Simulation summary

When Cr1 Ni5 Sb1 (No. 123) is calculated with r2SCAN, the magnitude of the Sb quadrupole coupling constant is 122 MHz and the highest ν_NQR(Sb) is 36.7 MHz.
We ran r2SCAN on B2 Ba1 La1 O6 (No. 15) and found that its mean Ba Bader volume is 24.4 Å^3, its mean La Bader volume is 18.3 Å^3, its mean B Bader volume is 1.6 Å^3 and its mean O Bader volume is 16.7 Å^3.
When MgZrAu2Ga2 (P-6m2) is calculated with r2SCAN, the 4d orbital population per Zr atom (occupied states) is 3.2, the normalized first moment of the occupied Zr 4d projected density of states about E_F is -2.44 eV, the 5d orbital population per Au atom (occupied states) is 9.6, the normalized first moment of the occupied Au 5d projected density of states about E_F is -5.25 eV, the 4s orbital population per Ga atom (occupied states) is 1.3 and the normalized first moment of the occupied Ga 4s projected density of states about E_F is -6.96 eV.
When Be1 O6 P2 (No. 14) is calculated with r2SCAN, the electron effective mass along b is 0.54 m_e, the conduction-band effective mass at 4° from the c axis is 0.56 m_e and the m_e* (4° from a*) is 0.61 m_e.
We ran r2SCAN on Cu1 Ir1 Zn2 (No. 59) and found that its magnitude of the Zn quadrupole coupling constant is 7.13 MHz and its highest ν_NQR(Zn) is 2.12 MHz.
When ordered Zr₁.₅Ti₀.₅Pd (No. 99) is calculated with r2SCAN, the G-modulus is 48.7 GPa, the elastic modulus (E) is 130 GPa, the Poisson ratio is 0.34, the density ρ is 7.78 g/cm³, the K is 133 GPa and the universal anisotropy is 0.85.
We ran r2SCAN on Ag1 Au4 Ba2 Sn3 (No. 115) and found that its CIELAB lightness L* is 82, its CIELAB red-green coordinate a* is -6, its CIE 1976 b* coordinate is 8 and its chroma in the CIE L*a*b* colour space is 10.
When Ce1 Nd2 Rb3 Se6 (No. 12) is calculated with r²SCAN+rVV10, the 4p orbital population per Rb atom (occupied states) is 6.0, the occupied Rb 4p band center relative to the valence band maximum is -11.65 eV, the 5d orbital population per Ce atom (occupied states) is 1.7, the 4f orbital population per Ce atom (occupied states) is 1.2, the occupied Ce 4f band center relative to the valence band maximum is -0.21 eV and the 5d orbital population per Nd atom (occupied states) is 1.8.